Calculated properties

nickel(I) iodide [F4̄3m] / r²SCAN+rVV10 / ρ 6.36 g/cm3 / ΔE vs. competing phases 393 meV atom⁻¹ / energy of cohesion 3.04 eV per atom / DOS at EF 1.05 per eV per atom
AgPbUCl₆ [P3̄] / r²SCAN+rVV10 / ρ 5.95 g/cm3 / ΔE vs. competing phases 29 meV atom⁻¹ / energy of cohesion 3.93 eV per atom
TbMg₆ [R3̄m] / PBE / ρ 2.98 g/cm3 / ΔE vs. competing phases 33 meV atom⁻¹ / DOS at EF 0.67 per eV per atom
Sm₃Rh [Pnma] / PBE / ρ 8.04 g/cm3 / ΔE vs. competing phases -5 meV atom⁻¹ / DOS at EF 1.02 per eV per atom